Task: estimate the rev-vdW-DF2 result for an ordered monolayer of the thiol C4H10S (R-SH → RS* + ½ H2, R = butyl) on bare (110)-oriented NiAl surface (4.33 molecules/nm², 1 per cell).
Answer: number of gauche torsions along the tails, Ng 0 per cell, ⟨N_bonds⟩ (molecule–surface) 2 per molecule, bond distance between the adsorbate S and the surface Ni 2.27 Å and bond distance between the adsorbate S and the surface Al 2.35 Å

Q: What does HSE06-D3(BJ)//r2SCAN+rVV10 give for the reaction F* + H* → HF(g) (recombinative desorption) at neighbouring atoms of two dimers in one row (Ge-F and Sn-H) on Ge(001)-(2×1), bare except at the reaction site (2.56 nm² surface cell) (remark: not checked against measurements)?
A: The energy change of reaction, final state = separated products is 0.84 eV, the reaction energy to the adsorbed products, before desorption is 0.61 eV and the desorption energy of the volatile product is 0.24 eV.

Q: What does r²SCAN give for In at the Σ19(331)[1-10] STGB in fcc Cu (in the boundary plane on an Cu site, 1 solute per 1.11 nm²) (remark: this method missed its lab check)?
A: The segregation energy relative to a substitutional site in bulk Cu (negative = favorable segregation) is -0.47 eV.

Q: What does GGA-PBEsol give for 5-atom Ta cluster on the Rh(111) surface (unreacted adsorbed state) (remark: the same calculation in r2SCAN+rVV10 missed its lab check)?
A: The heaped or upright minus flat-lying energy difference is 0.98 eV.

Q: What does rev-vdW-DF2//r2SCAN+rVV10 give for the reaction O(surface) + 1/2 S2(g) → S(surface) + 1/2 O2(g) on initially clean monoclinic WO3(001) with 0.9 O atoms per nm² replaced by S (1.08 nm² surface cell) (remark: not checked against measurements)?
A: The average reaction energy from zero to this coverage is 1.74 eV.

Q: What does r²SCAN give for a complex of a native O interstitial and a substitutional S impurity at the O site in quartz (SiO2) (space group P3_221) (charge-state-specific ground-state geometry) (remark: not checked against measurements)?
A: The (0/−2) level relative to the valence band maximum is 4.30 eV, the rate of change with pressure of ET − EV for the (0/-2) level is 47 meV/GPa and the d(EC − ET)/dp, 0/-2 level is 46 meV/GPa.

Task: estimate the one-shot HSE06 on r2SCAN+rVV10 orbitals and geometries result for a vacuum-separated ZrO2 (001) slab containing 6 cation planes and constructed from the non-centrosymmetric orthorhombic structure (space group Pca2_1) (P along [001], 1×2 supercell, 2 each of OH⁻ on the (+) polar surface and H⁺ on the (−) polar surface, Zr-site doping with 1 Zn plus 1 O vacancy per 53 Å² supercell, Zn in cation layer 1 counted from the (+) surface) (remark: not checked against measurements; the doped film is only metastable).
Answer: incorporation energy of Zn from wurtzite ZnO, with monoclinic ZrO2 as by-product 0.357 eV per Zn

Q: What does RPBE//rev-vdW-DF2 give for the reaction 5 Ti(N(CH3)2)4(g) + 3 SiH3N(CH3)2(g) → Ti5Si3(s) + 23 CH3NCH2(g) + 16 H2(g) (remark: this method missed its lab check, putting depositions too far uphill)?
A: The E_elec(products) − E_elec(reactants) is 25.26 eV, the ΔG at 200 °C with each gas at 1 bar is 0.88 eV, the ΔG at 300 °C with each gas at 1 bar is -3.36 eV and the ΔG at 400 °C with each gas at 1 bar is -7.62 eV.

Q: What does HSE06 on r2SCAN geometries give for a Ga atom (bonded to 4 O; 3.61 Å from the defect) at interstitial H (charge +1; as a hydroxyl; nearest metals Ga at 2.3 Å, Zn at 2.4 Å, Zn at 2.5 Å, Zn at 2.7 Å and Ga at 2.9 Å) in amorphous phase of In-Ga-Zn-O with 1:3:2 cation stoichiometry (remark: such values missed their lab check; a learned potential made the glass; includes a lasting rearrangement of the glass)?
A: The ⁷¹Ga NMR quadrupolar coupling parameter C_Q is -6.5 MHz.

Q: What does r²SCAN give for a complex of an interstitial H atom and a substitutional La impurity at the Hf site in baddeleyite-type HfO2 (charge-state-specific ground-state geometry) (remark: the supercell may bias an open shell's anisotropy; not checked against measurements)?
A: The formation energy shift per percent of tensile biaxial (001) strain, q = +1, at EF = EV is -252 meV/% and the strain coefficient of the formation energy for uniaxial stress along [100], tension positive, charge state q = +1, EF = VBM is -20 meV/%.

Q: What does RPBE on r2SCAN geometries give for Pd on Hf's site in amorphous Hf41Si11N48 (mean over sites) (remark: not checked against measurements; a learned potential made the glass)?
A: The substitutional formation energy referenced to bulk Pd and bulk Hf is 2.40 eV.

Q: What does ωB97M-V//r2SCAN+rVV10 give for OH/GaAs(100)-(2×2), As dimers with one H apiece (coverage 0.78 per nm², reacted: OH2 (with H from the surface, unbound)) (remark: not checked against measurements; other products may be lower)?
A: The reactive adsorption energy relative to the gas-phase molecule (negative = exothermic) is -2.47 eV.

Task: estimate the HSE06 ΔSCF on r2SCAN geometries result for a metal with a share of the trapped electrons at an O vacancy holding one H (charge -1; with two electrons trapped on metals) in amorphous gallium-zinc oxide (1:2 Ga:Zn) (remark: not checked against measurements; a learned potential made the glass; some sites may ionize in a larger cell; some sites include a lasting rearrangement of the glass; most sites are probably less stable than at charge +1).
Answer: dispersion (1 s.d.) of gallium 2p core-level shifts among the 18 such sites occupied by gallium 0.36 eV and dispersion (1 s.d.) of zinc 2p core-level shifts among the 25 such sites occupied by zinc 0.33 eV

Task: estimate the HSE06-D3(BJ)//r2SCAN+rVV10 result for the etch step (*Ge)SiF3 + HF(g) + H2O(g) → *GeH + H2O(g) + SiF4(g) (HF breaking the last Si-Ge back bond, with H2O as the proton's relay) on (111) surface of germanium with every outermost atom terminated by a single hydrogen atom (1.25 nm² surface cell) (remark: its k-points omit Γ, so the gap may be too wide).
Answer: computed pre-reaction bandgap of the thin slab with surface states 1.82 eV, energy of the highest occupied state of the initial slab, referenced to vacuum -5.27 eV and vacuum-referenced lowest unoccupied eigenvalue of the slab prior to the step -3.45 eV

Task: estimate the HSE06-D3(BJ)//r2SCAN+rVV10 with a ωB97M-V cluster correction result for the etch step Cl(g) → Cl (on its neighbour Si), with the surface's C-Si (the named bond) parted (the first reaction of Cl• near the C-Si dimer bond of (*Si)2(*SiCl)CCl; C in place of the reacting Si atom) on (2×1) Si(100) with Cl on every dimer atom, one each (1.18 nm² surface cell) (remark: not checked against measurements; without the halogen atom's spin-orbit coupling).
Answer: adsorption energy of the unreacted molecule (negative = exothermic) -0.17 eV

Task: estimate the ωB97M-V/SMD//B3LYP-D4 result for the first transition state in the aqueous cleavage of the Si-H bond of Si(SiH3)2F-H (a cluster model of silicon) by water (helped by NH3) (3 further explicit waters, etchant at 1 mol/L, associative path; at this point: Si-O forms and H transfer).
Answer: bond order (Wiberg) of the Si–H linkage to the departing fragment 0.91, IAO net charge q(Si) of the central atom 0.74 e, IAO partial charge of the leaving hydrogen atom -0.17 e and WBI of the forming Si–O bond 0.36

Task: estimate the G0W0@ωB97X-D3(BJ)//ωB97X-D3(BJ) result for gaseous InMe2(NSi2H6) (name: (disilylamido)dimethylindium) (remark: not checked against measurements).
Answer: binding energy of occupied level 8 counted down from the HOMO, degenerate levels counted once 13.0 eV, binding energy of occupied level 9 counted down from the HOMO, degenerate levels counted once 14.1 eV, binding energy of occupied level 10 counted down from the HOMO, degenerate levels counted once 14.4 eV, binding energy of occupied level 11 counted down from the HOMO, degenerate levels counted once 16.7 eV, binding energy of occupied level 12 counted down from the HOMO, degenerate levels counted once 18.0 eV and binding energy of occupied level 13 counted down from the HOMO, degenerate levels counted once 21.9 eV

Q: What does harmonic transition-state theory on r2SCAN+rVV10//rev-vdW-DF2 give for IrCl(CO)3* → Ir(CO)3* + Cl* on Ir(111) already carrying 7.8 × 10¹⁴ Si adatoms/cm² (surface cell area 1.03 nm²) (remark: the same calculation in rev-vdW-DF2 missed its lab check on clean surfaces' barriers; a bond is so stretched that an adsorbate may be little more than its pieces; it may split as it lands; the surface itself rearranges; may be too fast, as any rise to the separated fragments isn't counted)?
A: The log₁₀ of the forward rate constant kf (s⁻¹) at 200 °C is 11.9, the log₁₀ of the forward rate constant kf (s⁻¹) at 300 °C is 12.0 and the log₁₀ of the forward rate constant kf (s⁻¹) at 400 °C is 12.1.

Q: What does binary-encounter-Bethe (BEB) theory on Hartree-Fock orbitals with an ωB97M-V threshold give for gaseous SiH2(NH2) (name: amidodihydridosilicon) (remark: this method missed its lab check)?
A: The peak electron-impact TICS is 6.83 Å².

Task: estimate the transition-state theory on r2SCAN+rVV10 result for one Cl2 molecule in GeS2 in non-crystalline form (at the bottleneck in one periodic cell, closest contact 2.83 Å between Cl of the gas and S of the glass, opening centred 2.57 Å from the nearest atom of the undisturbed structure) (remark: not checked against measurements; a learned potential made the glass; for the intact gas, which may also react with the glass; uncertain by an order of magnitude or more; a real film may be far more permeable).
Answer: log₁₀ gas permeability in mol·m/(m²·s·Pa), that cell, dilute limit, 200 °C -22.6 and log₁₀ gas permeability in mol·m/(m²·s·Pa), that cell, dilute limit, 400 °C -20.5

Task: estimate the rev-vdW-DF2 result for the band of the bend of NH bonded to three Al (mixed with the Mo-O stretch of O bonded to Mo; the highest in wavenumber of 3 such; one mode per cell) at the reacting site after the step O-H* + MoO2Cl2 → O-MoO2Cl* + HCl on OH/H-terminated AlN(10-10) (one OH on each surface Al, one H on each surface N) (cell area 0.9 nm²) (remark: the product may have lower forms).
Answer: harmonic frequency 970 cm⁻¹

Q: What does HSE06 on r2SCAN geometries give for an O atom (neighbours Ga at 1.93 Å (which has 5 O), In at 2.12 Å (6 O), In at 2.27 Å (5 O), Zn at 2.31 Å (4 O); 2.5 Å from the defect) at an O vacancy with one H 2.8 Å away (charge -1; as H on metal; the missing O was bonded to 3 In; the metals nearest to the vacant site are In at 1.9 Å, In at 2.0 Å, In at 2.5 Å, In at 3.1 Å and In at 3.2 Å) in amorphous phase of In-Ga-Zn-O with 4:2:3 cation stoichiometry (remark: such values missed their lab check; a learned potential made the glass; metals trap two of the electrons, and in HSE06 such forms are almost never as stable as charge +1; the sign means little, as η is near 1)?
A: The NQCC C_Q for ¹⁷O is -2.54 MHz and the quadrupolar asymmetry parameter ηQ is 0.84.

Task: estimate the RPBE//rev-vdW-DF2 result for N2O* → N2* + O* on Ru(0001) already carrying 2.0 × 10¹⁴ CH2CHCHCH2/cm² (surface cell area 1.02 nm²) (remark: not checked against measurements).
Answer: reaction energy relative to isolated adsorbed species, without coadsorbate interactions -2.87 eV

Q: What does RPBE//rev-vdW-DF2 give for the reaction Ti(N(CH3)2)2Cl2* → Ti(N(CH3)2)Cl2* + N(CH3)2* on Al-terminated Al3Ti(110) precovered with 2.9 N(CH3)2 per nm² (1.4 nm² cell) (remark: the layer rearranges into a higher form than its reference, and a lower one may exist; the reactant is unbound in this method, so this means little)?
A: The barrier height from the adsorbed reactant to the transition state is 1.15 eV.